Computed values

| crystal | symmetry | case | functional | remark | E_form [eV] |
|---|---|---|---|---|---|
| Cs2AgCl | Cmcm | neutral Cl vacancy, 40-atom cell, from the pure elements | hybrid DFT (HSE06) | doubtful: it includes the strain energy of another functional's geometry | 4.4 |
| Ni2 Si3 V1 | P-4m2 | neutral Si_V, 24-atom supercell, elemental reference states | DFT (r2SCAN) | doubtful: it includes the strain energy of another functional's geometry | 0.0 |
| Pt2Cu3 | C2/m | neutral Cu vacancy (site 2 of 2), 30-atom cell, Cu-rich | r²SCAN+SOC | doubtful: it includes the strain energy of another functional's geometry | 1.3 |
| Pb4 S4 Se1 Sn1 | C2/m | neutral Sn_i, 30-atom supercell, elemental reference states | hybrid DFT (HSE06) | doubtful: it includes the strain energy of another functional's geometry | 2.6 |
| Ga3 In3 Se5 Te1 | P3m1 | neutral In_Ga (site 1 of 3), 48-atom supercell, elemental reference states | DFT-LDA | doubtful: it includes the strain energy of another functional's geometry | 0.2 |
| Au1 Cu4 Rh1 | F-43m | neutral V_Cu, 24-atom supercell, elemental reference states | DFT (r2SCAN) | - | 0.5 |
| Ag1 H2 O5 S1 | P-1 | neutral V_Ag (site 2 of 2), 36-atom supercell, elemental reference states | DFT (r2SCAN) | - | 2.0 |
| SnGe9Si6 | R3m | neutral Ge vacancy (site 8 of 9), 48-atom cell, from the pure elements | vdW-DF-cx | doubtful: it includes the strain energy of another functional's geometry | 1.9 |
| ScZnVO4 | Imma | neutral Sc-on-Zn antisite, 28-atom cell, from the pure elements | DFT (PBEsol) | - | -3.7 |
| Cs1 I1 O6 Ti1 | P312 | neutral Cs_i, 27-atom supercell, elemental reference states | hybrid DFT (HSE06) | doubtful: it includes the strain energy of another functional's geometry | -0.6 |
| Ba1 O2 Zn1 | Cmcm | neutral Li_i, 32-atom supercell, elemental reference states | r²SCAN+D3(BJ)-ATM | - | 1.7 |
| As2 Au1 Cs3 K2 | R-3m | neutral Au_As, 32-atom supercell, elemental reference states | DFT (PBEsol) | - | 1.9 |
| Cu2ZnO4 | R3m | neutral O vacancy (site 1 of 4), 28-atom cell, from the pure elements | r²SCAN+rVV10 | - | 0.6 |
| Ag1 Cu2 Sc4 Zn1 | R-3m | neutral Zn_Ag, 32-atom supercell, elemental reference states | vdW-DF3-opt1 | doubtful: it includes the strain energy of another functional's geometry | -0.2 |
| Mn2 Nb1 | P6_3/mmc | neutral V_Nb, supercell size: 36 atoms, chemical potential limit: Nb-rich | OFR2 | doubtful: it includes the strain energy of another functional's geometry | 3.2 |
| Ga3 Sr3 Zn8 | C2/m | neutral V_Zn (6-fold site), 28-atom supercell, elemental reference states | DFT (r2SCAN) | - | 0.6 |
| AlSCl | P21/m | neutral S-on-Cl antisite, 48-atom cell, from the pure elements | HSE06+D3(BJ) | doubtful: it includes the strain energy of another functional's geometry | 2.7 |
| Nb1 Ti1 Zn2 | P4/mmm | neutral C_i, 32-atom supercell, elemental reference states | DFT-LDA | doubtful: it includes the strain energy of another functional's geometry | -0.5 |
| B6 Ce5 Fe2 | R-3m | neutral N_i, 52-atom supercell, elemental reference states | DFT (PBEsol) | - | -1.6 |
| Ba1 Ir1 O6 Sb1 | P312 | neutral V_O, 27-atom supercell, elemental reference states | hybrid DFT (HSE06) | doubtful: it includes the strain energy of another functional's geometry | 3.1 |
| Au1 Rh2 Y3 Zn3 | P31m | neutral V_Rh, 27-atom supercell, elemental reference states | DFT-LDA | doubtful: it includes the strain energy of another functional's geometry | 2.0 |
| Ge11 Sn1 | C222 | neutral V_Ge (site 1 of 5), supercell size: 24 atoms, chemical potential limit: Sn-rich | DFT (PBEsol) | - | 2.3 |
| In3GaN2As2 | Cm | neutral In-on-Ga antisite, 48-atom cell, from the pure elements | PBEsol+D3(BJ) | doubtful: it includes the strain energy of another functional's geometry | 0.5 |
| Sc2Ir5B4 | Fmmm | neutral Ir vacancy (site 2 of 3), 33-atom cell, from the pure elements | PET-MAD-S 1.6 (machine-learned potential) | - | 1.9 |
| Al4 Ir5 Ta1 | P4/mmm | neutral Al_Ir (8-fold site), 40-atom supercell, elemental reference states | DFT (r2SCAN) | - | 2.5 |
| Si2 Sn3 | Imma | neutral Sn_Si (site 1 of 2), supercell size: 30 atoms, chemical potential limit: Sn-rich | MACE-MPA-0 (machine-learned potential) | - | 0.2 |
| C4 Ga1 V8 | P-1 | neutral v_V (site 4 of 4), 26-atom supercell, elemental reference states | MACE-MPA-0 (machine-learned potential) | - | 3.5 |
| C3 Ge1 Si3 Sn1 | P3m1 | neutral Si_Ge (site 1 of 2), 48-atom supercell, elemental reference states | DFT (PBEsol) | - | -0.3 |
| Ga3 Ge1 Pd4 | R3 | neutral V_Ge, 32-atom supercell, elemental reference states | r²SCAN+SOC | doubtful: it includes the strain energy of another functional's geometry | 1.0 |
| Al1 As1 In3 N3 | Pm | neutral In_Al, 32-atom supercell, elemental reference states | MACE-MPA-0 (machine-learned potential) | doubtful: it relaxed to a cell whose proportions differ from the given one's by over 8% | 2.1 |
| Ag2 Ge1 Mg1 Te4 | I-42m | neutral Mg_Ag, 32-atom supercell, elemental reference states | rev-vdW-DF2 | doubtful: it includes the strain energy of another functional's geometry | -1.3 |
| Al1 Bi1 O4 | Cmmm | neutral V_Al, 24-atom supercell, elemental reference states | hybrid DFT (HSE06) | doubtful: it includes the strain energy of another functional's geometry | 14.2 |